Computed values

[transition-state theory on r²SCAN+rVV10] bare Ru(10-10), reaction MoO2Cl2 → MoO2Cl* + Cl* at a full inhibitor layer of (dimethylamino)trimethylsilane (bound by SiMe3(NMe2) → SiC5H14N* + ½ H2; 2.2 per nm²), less one molecule per cell,, 0.92 nm² cell, gas at 10 Pa (remark: not checked against measurements; r2SCAN+rVV10's magnetism here may be an artefact; with estimated vibrations): Arrhenius parameter Ea for the rate constant from the adsorbed state at 400 °C = 0.01 eV, log₁₀ of the Arrhenius prefactor for the surface reaction starting from the adsorbed state, in s⁻¹, at 400 °C = 13.2, log10(k/s⁻¹) from the adsorbed state at 400 °C = 13.1, log10(forward TOF / s⁻¹) at 400 °C, without the back reaction = 4.2
[transition-state theory on r²SCAN+rVV10] clean Cu(110) surface, reaction MoCl5 → MoCl5* (between the inhibitors) at a full inhibitor layer of aniline (bound by aniline → C6H6N* + ½ H2; 3.7 per nm²), 1.08 nm² cell, gas at 10 Pa (remark: not checked against measurements; each molecule is taken to wait as the bound ion; from a constrained structure, not a true saddle; the adsorbed precursor is ionized, so this holds only at about one per cell; the top may be a constrained point on the way into the layer; with estimated vibrations): Arrhenius parameter Ea for the rate constant from the adsorbed state at 400 °C = 0.40 eV, log₁₀ of the Arrhenius prefactor for the surface reaction starting from the adsorbed state, in s⁻¹, at 400 °C = 12.2, log10(k/s⁻¹) from the adsorbed state at 400 °C = 9.2, log10(forward TOF / s⁻¹) at 400 °C, without the back reaction = 4.1
[transition-state theory on optB88-vdW//r²SCAN+rVV10] clean Co(0001) surface, reaction Mo(cht)(CO)3 → C10H7MoO3* + H* (by C-H scission; Mo(cht)(CO)3 = tricarbonyl(cycloheptatriene)molybdenum), 0.84 nm² cell, gas at 10 Pa (remark: r2SCAN+rVV10 missed its lab check on sticking probabilities; a higher saddle may lie on the way; a lower path may exist; crowded by its periodic images; other bonds change too; with estimated vibrations): Arrhenius parameter Ea for the rate constant from the adsorbed state at 250 °C = 1.01 eV, log10(k/s⁻¹) from the adsorbed state at 250 °C = 3.3, lg(k_rev/s⁻¹), T = 250 °C = 4.7, log10 of the reaction probability per surface collision at 250 °C = 0.0
[transition-state theory on r²SCAN+rVV10] amorphous HfO2 surface with 6.7 F atoms per nm², reaction MoCl5 → MoCl4* + Cl*, 1.19 nm² cell, gas at 10 Pa (remark: this method missed its lab check on sticking probabilities; a lower path may exist; one patch of a glass that a learned potential made; the slab has a lower form): Arrhenius parameter Ea for the rate constant from the adsorbed state at 250 °C = 0.06 eV, log₁₀ of the Arrhenius prefactor for the surface reaction starting from the adsorbed state, in s⁻¹, at 250 °C = 12.2, log10(k/s⁻¹) from the adsorbed state at 250 °C = 11.6, lg(k_rev/s⁻¹), T = 250 °C = 7.1, log10(forward TOF / s⁻¹) at 250 °C, without the back reaction = 4.1
[transition-state theory on r²SCAN+rVV10] amorphous Al2O3 at 7.2 OH·nm⁻² bearing the O-Ru(C6H6)(chd·H)* species left when Ru(C6H6)(chd) reacts with O-H* and the H goes onto the chd ring, reaction Ru(C6H6)(chd·H)* + H2 → Ru(chd·H)(H2)* + C6H6 (with the co-reactant's H-H bond parted), 1.11 nm² cell, gas at 10 Pa (remark: not checked against measurements; a higher saddle may lie on the way; a lower path may exist; one patch of a glass that a learned potential made; the slab has a lower form; with estimated vibrations): Arrhenius parameter Ea for the rate constant from the adsorbed state at 250 °C = 0.97 eV, log₁₀ of the Arrhenius prefactor for the surface reaction starting from the adsorbed state, in s⁻¹, at 250 °C = 12.0, log10(k/s⁻¹) from the adsorbed state at 250 °C = 2.8, log10 of the reaction probability per surface collision at 250 °C = -10.1
[transition-state theory on r²SCAN+rVV10] bare TiN(100), reaction [C5H8N]* + Ru(tmm)(CO)3 → [C5H8N]Ru(tmm)(CO)2* + CO (Ru(tmm)(CO)3 = tricarbonyl(trimethylenemethane)ruthenium) at a full inhibitor layer of pentanenitrile (bound by BuCN → C5H8N* + ½ H2; 2.8 per nm²), less one molecule per cell,, 1.78 nm² cell, gas at 10 Pa (remark: not checked against measurements; a higher saddle may lie on the way; an unconfirmed saddle; with estimated vibrations): Arrhenius parameter Ea for the rate constant from the adsorbed state at 250 °C = 2.45 eV, log₁₀ of the Arrhenius prefactor for the surface reaction starting from the adsorbed state, in s⁻¹, at 250 °C = 13.1, log10(k/s⁻¹) from the adsorbed state at 250 °C = -10.6, lg(k_rev/s⁻¹), T = 250 °C = 9.1, log10 of the reaction probability per surface collision at 250 °C = -16.8
[transition-state theory on optB88-vdW//r²SCAN+rVV10] NH2/OH/NH-terminated amorphous Si2N2O (1.7, 3.4 and 3.4 groups/nm², respectively), reaction Ru(dmbd)(CO)3 → Ru(dmbd)(CO)2* + CO (Ru(dmbd)(CO)3 = tricarbonyl(2,3-dimethylbutadiene)ruthenium), 1.18 nm² cell, gas at 10 Pa (remark: r2SCAN+rVV10 missed its lab check on sticking probabilities; its edge-sharing tetrahedra may be unusually reactive; one patch of a glass that a learned potential made; the slab has a lower form): Arrhenius parameter Ea for the rate constant from the adsorbed state at 250 °C = 1.62 eV, log10(k/s⁻¹) from the adsorbed state at 250 °C = -2.4, lg(k_rev/s⁻¹), T = 250 °C = 10.3, log10 of the reaction probability per surface collision at 250 °C = -12.6
[transition-state theory on r²SCAN+rVV10] bare C54 TiSi2(001) surface, reaction C4H9S* + H2 → BuSH + H* at a full inhibitor layer of butanethiol (bound by BuSH → C4H9S* + H*; 5.1 per nm²), 1.57 nm² cell, gas at 10 Pa (remark: this method missed its lab check on layers' densities and losses; a higher saddle may lie on the way; the slab has a lower form): Arrhenius parameter Ea for the rate constant from the adsorbed state at 250 °C = 0.71 eV, log₁₀ of the Arrhenius prefactor for the surface reaction starting from the adsorbed state, in s⁻¹, at 250 °C = 9.6, log10(k/s⁻¹) from the adsorbed state at 250 °C = 2.7, lg(k_rev/s⁻¹), T = 250 °C = 10.0, log10 of the reaction probability per surface collision at 250 °C = -14.3
[transition-state theory on optB88-vdW//r²SCAN+rVV10] clean W(110) surface, reaction WF6 → WF5* + F* at a full inhibitor layer of acetylacetone (enol) (bound by Hacac → C5H7O2* + ½ H2; 2.7 per nm²), less one molecule per cell,, 1.48 nm² cell, gas at 10 Pa (remark: not checked against measurements; an unconfirmed saddle; with estimated vibrations): Arrhenius parameter Ea for the rate constant from the adsorbed state at 400 °C = 0.08 eV, log10(k/s⁻¹) from the adsorbed state at 400 °C = 12.6, lg(k_rev/s⁻¹), T = 400 °C = 1.2, log10 of the reaction probability per surface collision at 400 °C = 0.0
[transition-state theory on HSE06-D3(BJ)//r²SCAN+rVV10] hydroxylated monoclinic ZrO2(-111), with 4.5 bridging OH per nm², carrying the product of O-H* + Mo(MeCp)(CO)2(NO) → O-Mo(CO)2(NO)* + MeCpH, reaction Mo(CO)2(NO)* + H2 → MoH(CO)2(NO)* + H* (with that H on an atom that held the fragment), 1.33 nm² cell, gas at 10 Pa (remark: not checked against measurements; the reference surface relaxed to a lower form): Arrhenius parameter Ea for the rate constant from the adsorbed state at 250 °C = 0.40 eV, log10(k/s⁻¹) from the adsorbed state at 250 °C = 5.6, lg(k_rev/s⁻¹), T = 250 °C = -0.3, log10(forward TOF / s⁻¹) at 250 °C, without the back reaction = -1.2
[transition-state theory on HSE06-D3(BJ)//r²SCAN+rVV10] amorphous SiO2 surface bearing 4.1 OH groups per nm², reaction [C2H3O2]* + CoCp(CO)2 → [C2H3O2]Co(C5H5)(CO)* + CO (CoCp(CO)2 = dicarbonyl(cyclopentadienyl)cobalt) at a full inhibitor layer of acetic acid (bound by AcOH + OH* → C2H3O2* + H2O; 3.4 per nm²), 1.45 nm² cell, gas at 10 Pa (remark: not checked against measurements; an unconfirmed saddle; its electronic state is in doubt; one patch of a glass that a learned potential made; the slab has a lower form; with estimated vibrations): Arrhenius parameter Ea for the rate constant from the adsorbed state at 250 °C = 1.73 eV, log10(k/s⁻¹) from the adsorbed state at 250 °C = -3.9, lg(k_rev/s⁻¹), T = 250 °C = 12.3, log10 of the reaction probability per surface collision at 250 °C = -15.8
[transition-state theory on rev-vdW-DF2//r²SCAN+rVV10] hydroxylated wurtzite ZnO(0001), with 5.6 bridging OH per nm², reaction O-H* + MoF6 → O-MoF5* + HF (with that O pulled off the surface in the product's settled form), 1.08 nm² cell, gas at 10 Pa (remark: this method missed its lab check on sticking probabilities; includes a rearrangement of the surface; the polar slab has an unscreened field; the saddle may be that of another motion): Arrhenius parameter Ea for the rate constant from the adsorbed state at 250 °C = 0.96 eV, log10(k/s⁻¹) from the adsorbed state at 250 °C = 6.5
[transition-state theory on r²SCAN+rVV10] amorphous TiO2, 4.1 OH per nm², after the RuCpEt(CO)2 reaction O-H* + RuCpEt(CO)2 → O-Ru(C5H5)(CO)2* + C2H6, reaction Ru(C5H5)(CO)2* + H2 → RuH(C5H5)(CO)2* + H* (with that H on an atom that held the fragment), 1.46 nm² cell, gas at 10 Pa (remark: not checked against measurements; one patch of a glass that a learned potential made): Arrhenius parameter Ea for the rate constant from the adsorbed state at 250 °C = 1.30 eV, log₁₀ of the Arrhenius prefactor for the surface reaction starting from the adsorbed state, in s⁻¹, at 250 °C = 11.7, log10(k/s⁻¹) from the adsorbed state at 250 °C = -0.8, log10(forward TOF / s⁻¹) at 250 °C, without the back reaction = -8.8
[transition-state theory on rev-vdW-DF2//r²SCAN+rVV10] (2×1)-reconstructed Si(100) with each dimer capped by one NH2 and one H (NH2 groups all on the same side of the row), reaction N-H* + Hf(NEtMe)4 → N-Hf(NEtMe)3* + HNEtMe (Hf(NEtMe)4 = tetrakis(ethylmethylamido)hafnium), 1.18 nm² cell, gas at 10 Pa (remark: this method missed its lab check on sticking probabilities; crowded by its periodic images): Arrhenius parameter Ea for the rate constant from the adsorbed state at 250 °C = 0.22 eV, log10(k/s⁻¹) from the adsorbed state at 250 °C = 10.0, lg(k_rev/s⁻¹), T = 250 °C = 9.1, log10 of the reaction probability per surface collision at 250 °C = -3.9
[transition-state theory on rev-vdW-DF2//r²SCAN+rVV10] bare Mo(110), reaction Al(iBu)3 → C12H26Al* + H* (by C-H scission; Al(iBu)3 = triisobutylaluminium) at a full inhibitor layer of butanethiol (bound by BuSH → C4H9S* + ½ H2; 5.9 per nm²), 1.54 nm² cell, gas at 10 Pa (remark: not checked against measurements; from a constrained structure, not a true saddle; the inhibitors move aside, over an unknown barrier; with estimated vibrations): Arrhenius parameter Ea for the rate constant from the adsorbed state at 250 °C = 3.46 eV, log10(k/s⁻¹) from the adsorbed state at 250 °C = -21.4, log10 of the reaction probability per surface collision at 250 °C = -36.0
[transition-state theory on HSE06-D3(BJ)//r²SCAN+rVV10] amorphous Ta2O5 surface bearing 4.7 OH groups per nm², reaction C2H5O* + H2O → EtOH + OH* at a full inhibitor layer of ethanol (bound by EtOH + OH* → C2H5O* + H2O; 4.7 per nm²), 1.27 nm² cell, gas at 10 Pa (remark: r2SCAN+rVV10 missed its lab check on layers' densities and losses; one patch of a glass that a learned potential made; the slab has a lower form): Arrhenius parameter Ea for the rate constant from the adsorbed state at 250 °C = 0.56 eV, log10(k/s⁻¹) from the adsorbed state at 250 °C = 7.2, lg(k_rev/s⁻¹), T = 250 °C = 10.9, log10 of the reaction probability per surface collision at 250 °C = -5.0
[transition-state theory on rev-vdW-DF2//r²SCAN+rVV10] w-CoO(0001) with a bridging OH density of 5.7 × 10¹⁴ cm⁻² (Co native oxide model), reaction Hf(NO3)4 → Hf(NO3)3* + NO3*, 1.40 nm² cell, gas at 10 Pa (remark: this method missed its lab check on sticking probabilities; a lower path may exist; includes a rearrangement of the surface; the adsorbed molecule has a nearly broken bond; this method nearly closes the oxide's gap): Arrhenius parameter Ea for the rate constant from the adsorbed state at 250 °C = 0.82 eV, log10(k/s⁻¹) from the adsorbed state at 250 °C = 3.4, log10(forward TOF / s⁻¹) at 250 °C, without the back reaction = 3.3
[transition-state theory on rev-vdW-DF2//r²SCAN+rVV10] clean Pt(111) surface, reaction MoO2Cl2 → MoO2Cl* + Cl* at a full inhibitor layer of acetic acid (bound by AcOH → C2H3O2* + ½ H2; 7.2 per nm²), less one molecule per cell,, 1.67 nm² cell, gas at 10 Pa (remark: not checked against measurements; an inhibitor lifts off the surface, over an unknown barrier; from a constrained structure, not a true saddle; includes a rearrangement of the surface; the inhibitors move aside, over an unknown barrier; the top may be a constrained point on the way into the layer; with estimated vibrations): Arrhenius parameter Ea for the rate constant from the adsorbed state at 400 °C = 0.31 eV, log10(k/s⁻¹) from the adsorbed state at 400 °C = 10.3, lg(k_rev/s⁻¹), T = 400 °C = 10.7, log10(forward TOF / s⁻¹) at 400 °C, without the back reaction = 1.4
[transition-state theory on rev-vdW-DF2//r²SCAN+rVV10] amorphous MoO3 with 4.1 OH per nm² (a model of molybdenum's native oxide), carrying the product of Ru(cymene)(chd) → Ru(cymene)* + chd, reaction Ru(cymene)* + H2 → RuH(cymene)* + H* (with that H on an atom that held the fragment), 1.46 nm² cell, gas at 10 Pa (remark: not checked against measurements; a lower path may exist; from a constrained structure, not a true saddle; includes a rearrangement of the surface; one patch of a glass that a learned potential made; the precursor's own reaction is doubtful; with estimated vibrations): Arrhenius parameter Ea for the rate constant from the adsorbed state at 250 °C = 0.24 eV, log10(k/s⁻¹) from the adsorbed state at 250 °C = 11.9, log10(forward TOF / s⁻¹) at 250 °C, without the back reaction = 2.9
[transition-state theory on r²SCAN+rVV10] Cu2O(100) with 5.6 bridging OH per nm² (a model of copper's native oxide), carrying the product of Mo(cht)(CO)3 → Mo(cht)(CO)2* + CO, reaction Mo(cht)(CO)2* + H2 → Mo(cht)(CO)2(H2) (which leaves the surface), 1.43 nm² cell, gas at 10 Pa (remark: not checked against measurements; the reference surface relaxed to a lower form): Arrhenius parameter Ea for the rate constant from the adsorbed state at 250 °C = 0.88 eV, log₁₀ of the Arrhenius prefactor for the surface reaction starting from the adsorbed state, in s⁻¹, at 250 °C = 11.6, log10(k/s⁻¹) from the adsorbed state at 250 °C = 3.1, lg(k_rev/s⁻¹), T = 250 °C = 9.1, Arrhenius activation energy for product desorption into the gas phase at 250 °C = 0.69 eV, log10 of the pre-exponential factor for product desorption in s⁻¹ at 250 °C = 17.6